DFT results

CaReF₆ (space group R3̄, rhombohedral), -2.4% axial strain in the [0001] direction / DFT-HSE06 / maximum spin magnetic moment on a single atom: 2.697 μ_B / median energy of optical excitations: 13.59 eV
CaFeOTe (space group Cmcm, orthorhombic) / GAM (remark: doubtful: it includes the strain energy of another functional's geometry) / formation energy from the elements: -1.0 eV atom⁻¹
Ti₆MnCo (space group I4/mmm, tetragonal) / DFT-r2SCAN / lattice constant a: 4.214 Å / lattice parameter c: 13.54 Å / mass per unit volume: 5.540 g/cc / mean distance to the closest neighbouring atom: 2.630 Å / min. Mn–1NN distance: 2.565 Å / maximum distance from Mn to its first-shell neighbors: 2.565 Å
Ti₃Cu₂In₃ (space group P6̄2m, hexagonal) / SevenNet-0 (machine-learned potential) (remark: without LO-TO splitting) / highest phonon wavenumber at q = 0 (without LO–TO splitting): 181 cm-1
NiWSe₄ (space group P2/c, monoclinic), -1.5% axial strain in the [100] direction / DFT-HSE06 / mean atomic volume: 19 Å^3/atom
B6P3AsSb2 (space group P3m1) / DFT-r2SCAN / calculated band gap: 0.4 eV
Sn₂PtTe₆ (space group P3̄m1, trigonal) / r2SCAN+rVV10 / lattice constant a: 4.117 Å / lattice parameter c: 18.23 Å / mass per unit volume: 7.436 g/cc / mean distance to the closest neighbouring atom: 2.876 Å / min. Te–1NN distance: 2.717 Å / maximum distance from Te to its first-shell neighbors: 3.585 Å
Mn₄SiC₂As (space group P6̄m2, hexagonal) / HSEsol (remark: not the ground state) / calculated band gap: 0.0 eV
ScGa₂YN₄ (space group Pmm2, orthorhombic) / PBE0 / calculated Eg (direct): 3.979 eV / median energy of optical excitations: 7.924 eV
Ga₄NP₃ (space group P3m1, trigonal), +2% strain along the [11̄00] axis, no transverse cell relaxation / DFT (LDA) / E_strained − E_unstrained: 3.426 meV/atom / uniaxial stress (tension positive): 3.164 GPa
willemite-II trisilicon tetranitride, (001) plane strained biaxially by +1.5% / PBE0@PBE / calculated Eg (direct): 6.333 eV [lab value: unstrained Si3N4 (γ, spinel, Fd-3m): band gap = 5.05 eV]
stannite Cu₂CdGeTe₄, +4.5% shear deformation between [110] and [001] / DFT (LDA) / E_strained − E_unstrained: 5.250 meV/atom / shear stress: 1.399 GPa